{"compound": "Cs3RbAu2Sb2", "space_group": "Pm", "method": "HSE06", "calculated widest band gap in the vicinity of the Fermi level [eV]": 1.617, "calculated ε(lowest unoccupied) − ε(highest occupied) [eV]": 1.617}
{"compound": "AgAu8In2(001) surface", "space_group": "Immm, #71", "system": "5.9 Å film", "method": "r2SCAN", "surface energy per unit area [J m⁻²]": 0.88}
{"compound": "AlNaP2Se6", "system": "neutral Al vacancy defect in a sheet, 40-atom cell", "method": "HSE06", "electron affinity χ [eV]": 6.16}
{"compound": "PdY3(100) surface", "space_group": "Pnma, #62", "system": "3.5 Å film", "method": "MACE-MPA-0 (machine-learned potential)", "surface energy per unit area [J m⁻²]": 1.12}
{"compound": "Fe8GaGe2Sn5", "space_group": "I4/mmm, #139", "method": "PBEsol", "calculated E_gap [eV]": 0.00}
{"compound": "CPRu2Y", "space_group": "C2/c, #15", "system": "La-on-Y substitution, 1 in 6", "method": "r2SCAN", "average DOS within approximately ±0.4 eV of the Fermi level [states/eV per atom]": 0.349}
{"compound": "FeNb6Sn2", "space_group": "P31m, #157", "system": "As-on-Sn substitution, 1 in 6", "method": "r2SCAN+SOC", "remark": "doubtful: it includes the strain energy of another functional's geometry", "substitution energy E_sub [eV]": -1.51}
{"compound": "monoclinic arsenic triselenide", "system": "Hg-on-As substitution (site 1 of 2), 1 in 16", "method": "LDA", "remark": "doubtful: it includes the strain energy of another functional's geometry", "substitution energy E_sub [eV]": 0.82}